InGaSTe (P-3m1, no. 164) by HSE06+D3(BJ) -> E_form -0.46 eV per atom
Sr2LuFeO6 (Fm-3m, no. 225) by HSE06 (remark: not the ground state) -> average volume per atom 12.6 Å³/atom
Hf2Nb2Ga (I4/mmm) by PET-OMat-S (machine-learned potential) -> bulk modulus B 125 GPa
ScPb (Cmcm, no. 63) by LAK -> calculated band gap 0.00 eV
LuScAs2O8 (I-4, no. 82) by MACE-MPA-0 (machine-learned potential) -> shear modulus (VRH average) 61.52 GPa, modulus of elasticity (Hill average) 162.8 GPa, frequency of the highest optical mode at Γ in the computed cell 763.1 cm^-1, formation energy referenced to the I41/a phases of LuAsO4 and ScAsO4 3.815 meV per atom, ν_H 0.323, polycrystalline longitudinal sound velocity 6.171 km s⁻¹
Sr2HfSe4 (I4/mmm, no. 139) by MACE-MPA-0 (machine-learned potential) -> C44 15.97 GPa, ν_H 0.320, polycrystalline longitudinal sound velocity 3.895 km s⁻¹, aggregate shear-wave velocity V_S 2.004 km s⁻¹, θ_D from elastic constants 215.9 K
In2AlGaSe6 (P1), at 2 GPa by AM05 -> calculated band gap 1.03 eV
CoNi2Ga3 (P4/mmm, no. 123) by PET-OMat-S (machine-learned potential) -> E_form -0.32 eV per atom
Lu2InSn3O6 (C2/m, no. 12) by r2SCAN -> E_form -2.18 eV per atom
MgZnCdSe3 (P21) by PBEsol -> bulk modulus B 54 GPa
Sc2CrN3 (I4/mmm), on the lattice of Sc2TiN3 by r2SCAN -> softest optical mode frequency at q = 0 (negative if unstable) 112.5 cm^-1
TmBi2S4Br (P4/mmm, no. 123) by mBEEF -> electronic DOS in a window of about ±0.2 eV centered on the Fermi energy 0.754 states/eV per atom, spin polarization near the Fermi level -82.49 %, largest single-site spin moment (m_max) 1.701 μ_B
TaRu2In (P4/mmm, no. 123) by N12 -> calculated band gap 0.00 eV
Ba3Lu2O6 (I4/mmm, no. 139) by vdW-DF-C09 -> calculated lowest direct bandgap 2.384 eV
SrAgZn (P4/nmm, no. 129) by PBEsol -> E_form -0.21 eV per atom
BeZnSeTe (Pmm2, no. 25), +1% axial strain in the [001] direction by DD-r2SCANH -> calculated band gap 2.61 eV